Computed values

Task: estimate the DFT-r2SCAN result for ZnGa<sub>2</sub>GeO<sub>6</sub> (#164).
Answer: a-axis lattice constant 3.017 Å and lattice parameter c 14.25 Å

Q: What does DFT-PBEsol give for CoFe3PtNi3 (Cm)?
A: The a-axis lattice constant is 8.750 Å, the b lattice parameter is 5.034 Å, the lattice parameter c is 4.398 Å, the theoretical density is 10.88 g/cm³, the mean NN distance is 2.480 Å and the mean separation ⟨d⟩ between cobalt and its 12 closest neighbors is 2.523 Å.

Task: estimate the DFT-r2SCAN result for Sb substituting for Te (site 1 of 6) in HgZn2Te3 (Cm) (1 in 18).
Answer: a-axis lattice constant 16.49 Å, b lattice parameter 4.364 Å, lattice parameter c 10.62 Å, mean dopant-site bond length (CN = 4) 2.662 Å and relative variation of the volume per atom -0.308 %

Q: What does rVV10 give for HgP<sub>2</sub> (#164)?
A: The a-axis lattice constant is 3.327 Å and the lattice parameter c is 7.538 Å.

Q: What does DFT-r2SCAN give for CuNi<sub>5</sub>Te<sub>8</sub> (#119)?
A: The a-axis lattice constant is 7.583 Å and the lattice parameter c is 10.74 Å.

Q: What does rVV10 give for substitutional Mg on the Hf site (MgHf) in HfSe<sub>3</sub> (#11) (1 out of 8)?
A: The a-axis lattice constant is 5.454 Å, the b lattice parameter is 3.773 Å, the lattice parameter c is 9.634 Å, the mean dopant-site bond length (CN = 8) is 2.918 Å and the relative variation of the volume per atom is 0.761 %.

Task: estimate the DFT-r2SCAN result for In<sub>2</sub>Al<sub>5</sub>P<sub>5</sub>As<sub>2</sub> (#160).
Answer: a-axis lattice constant 3.995 Å and lattice parameter c 68.65 Å

Task: estimate the DFT-r2SCAN result for substitutional Mn on the vanadium site (Mn<sub>V</sub>) in Ti<sub>2</sub>VMoC<sub>4</sub> (#160) (1 out of 4).
Answer: a-axis lattice constant 3.036 Å, lattice parameter c 29.68 Å, mean dopant-site bond length (CN = 6) 2.088 Å and relative variation of the volume per atom 0.138 %

Task: estimate the DFT-r2SCAN result for Nb<sub>7</sub>B<sub>6</sub>S (#5) (dopant pair: middle).
Answer: a-axis lattice constant 11.91 Å, b lattice parameter 8.792 Å, lattice parameter c 7.410 Å and shortest S–S distance 3.251 Å

Q: What does DFT-r2SCAN give for substitutional C on the Si site (CSi) (site 5 of 7) in ordered Sn<sub>0.25</sub>Ge<sub>0.3125</sub>Si<sub>0.4375</sub> (#156) (1 out of 21)?
A: The a-axis lattice constant is 4.051 Å, the lattice parameter c is 26.88 Å, the mean dopant-site bond length (CN = 4) is 2.129 Å and the relative variation of the volume per atom is -2.048 %.

Q: What does DFT-r2SCAN give for substitutional Br on the Se site (BrSe) (site 1 of 8) in ordered Cd<sub>0.875</sub>Zn<sub>0.125</sub>Se (#8) (1 out of 16)?
A: The a-axis lattice constant is 29.21 Å, the b lattice parameter is 4.310 Å, the lattice parameter c is 7.522 Å, the mean dopant-site bond length (CN = 4) is 2.869 Å and the relative variation of the volume per atom is 2.047 %.

Task: estimate the DFT-PBEsol result for Fe<sub>5</sub>PtPdNi<sub>3</sub> (#99).
Answer: a-axis lattice constant 2.581 Å, lattice parameter c 17.80 Å, theoretical density 10.60 g/cm³, mean NN distance 2.512 Å and closest atom–atom distance 2.481 Å

Q: What does DFT-r2SCAN give for Ba<sub>2</sub>SrAg<sub>2</sub> (#127)?
A: The a-axis lattice constant is 8.890 Å and the lattice parameter c is 4.872 Å.

Task: estimate the DFT-r2SCAN result for Al<sub>4</sub>B<sub>4</sub>N<sub>7</sub>P (#6).
Answer: a-axis lattice constant 5.598 Å, b lattice parameter 2.771 Å, lattice parameter c 9.518 Å and interaxial angle β in the conventional cell 95.33 degrees

Q: What does r²SCAN+D3(BJ) give for Zr<sub>2</sub>TiSn<sub>2</sub>Se<sub>10</sub> (#156)?
A: The a-axis lattice constant is 3.760 Å and the lattice parameter c is 30.81 Å.

Q: What does DFT-r2SCAN give for substitutional Se on the Mg site (SeMg) in akimotoite (MgSiO<sub>3</sub>) (1 out of 14)?
A: The a-axis lattice constant is 4.753 Å, the lattice parameter c is 13.70 Å and the relative variation of the volume per atom is 1.974 %.

Q: What does DFT-PBEsol give for substitutional Sn on the In site (SnIn) (6-fold site) in In<sub>3</sub>S<sub>4</sub> (#141) (1 out of 12)?
A: The a-axis lattice constant is 7.838 Å, the lattice parameter c is 10.90 Å, the mean dopant-site bond length (CN = 6) is 2.823 Å and the relative variation of the volume per atom is 0.980 %.

Task: estimate the DFT-r2SCAN result for substitutional Re on the Fe site (ReFe) (next to 8 Fe) in D03 Fe<sub>3</sub>Al (1 out of 24).
Answer: a-axis lattice constant 5.803 Å, mean dopant-site bond length (CN = 8) 2.559 Å and relative variation of the volume per atom 0.893 %

Q: What does r²SCAN+D3(BJ) give for Na substituting for As in β-As2Te3 (R-3m) (1 in 14)?
A: The a-axis lattice constant is 4.061 Å, the mean dopant-site bond length (CN = 6) is 3.083 Å and the relative variation of the volume per atom is 1.288 %.

Q: What does DFT-r2SCAN give for substitutional Sc on the Ca site (ScCa) in CsCaP (#129) (1 out of 8)?
A: The a-axis lattice constant is 5.070 Å, the lattice parameter c is 8.008 Å, the mean dopant-site bond length (CN = 4) is 2.667 Å and the relative variation of the volume per atom is -1.667 %.

Task: estimate the DFT-r2SCAN result for Rh<sub>2</sub>Pt (#164).
Answer: a-axis lattice constant 2.722 Å and lattice parameter c 6.671 Å

Q: What does r²SCAN+rVV10 give for substitutional Sb on the In site (SbIn) (site 1 of 2) in In<sub>3</sub>Te<sub>4</sub> (#166) (1 out of 12)?
A: The a-axis lattice constant is 4.287 Å, the lattice parameter c is 41.03 Å, the mean dopant-site bond length (CN = 6) is 3.056 Å and the relative variation of the volume per atom is 0.558 %.

Task: estimate the DFT-PBEsol result for a (010)-oriented film of Ti<sub>2</sub>GaGe<sub>3</sub> (around 11 Å in thickness, indices relative to the ordered structure's axes).
Answer: a-axis lattice constant 3.661 Å, b lattice parameter 13.99 Å, mean NN distance 2.583 Å and vertical distance between the top and bottom atoms 9.508 Å

Task: estimate the DFT-r2SCAN result for HfRuCoAl (#216).
Answer: a-axis lattice constant 6.113 Å

Q: What does DFT-r2SCAN give for substitutional Cu on the Ni site (CuNi) (next to 1 Bi, 3 Sb and 4 Sc) in Sc<sub>2</sub>Ni<sub>2</sub>BiSb (#160) (1 out of 8)?
A: The a-axis lattice constant is 4.357 Å, the lattice parameter c is 21.38 Å, the mean dopant-site bond length (CN = 8) is 2.704 Å and the relative variation of the volume per atom is 0.733 %.

Task: estimate the r²SCAN+rVV10 result for substitutional Mg on the Hf site (MgHf) in CdI2-type HfTe<sub>2</sub> (11.1% Mg substitution).
Answer: a-axis lattice constant 3.978 Å, lattice parameter c 6.700 Å, mean dopant-site bond length (CN = 6) 2.927 Å and relative variation of the volume per atom -0.687 %

Task: estimate the DFT-r2SCAN result for substitutional Mn on the Ni site (MnNi) in Ti<sub>2</sub>Ni<sub>2</sub>Zn<sub>3</sub> (#166) (1 out of 8).
Answer: a-axis lattice constant 4.238 Å, lattice parameter c 18.65 Å, mean dopant-site bond length (CN = 11) 2.595 Å and relative variation of the volume per atom 0.459 %

Task: estimate the DFT-r2SCAN result for Fe3Ge (Pm-3n).
Answer: a-axis lattice constant 4.627 Å

Task: estimate the DFT-PBEsol result for Ta<sub>2</sub>Nb<sub>2</sub>Cr<sub>6</sub>CoNi (#10).
Answer: a-axis lattice constant 4.923 Å, b lattice parameter 4.709 Å, lattice parameter c 6.818 Å, theoretical density 10.29 g/cm³, mean NN distance 2.507 Å and mean separation ⟨d⟩ between cobalt and its 6 closest neighbors 2.454 Å

Q: What does HSE06+D3 give for SiSe<sub>2</sub> (#14)?
A: The a-axis lattice constant is 6.544 Å, the b lattice parameter is 17.11 Å, the lattice parameter c is 6.238 Å and the interaxial angle β in the conventional cell is 102.2 degrees.

Q: What does DFT-r2SCAN give for Lu substituting for Ba (next to 12 Ba) in Ba3Sr (P-6m2) (1 in 27)?
A: The a-axis lattice constant is 4.411 Å, the lattice parameter c is 14.59 Å, the mean dopant-site bond length (CN = 12) is 4.300 Å and the relative variation of the volume per atom is -2.925 %.

Q: What does DFT-r2SCAN give for substitutional Co on the Ir site (CoIr) in LiSr<sub>3</sub>IrO<sub>6</sub> (#167) (1 out of 4)?
A: The a-axis lattice constant is 9.594 Å, the lattice parameter c is 11.11 Å and the relative variation of the volume per atom is -0.852 %.